Computed values

Task: estimate the GW (G₀W₀@PBEsol) result for In4SSeTe2 (P3m1) (remark: doubtful: the step to a band edge, which was taken from another method's bands, may not hold here).
Answer: calculated E_g 0.00 eV

Task: estimate the HSE result for AsIn3P2 (C2221).
Answer: calculated E_g 0.89 eV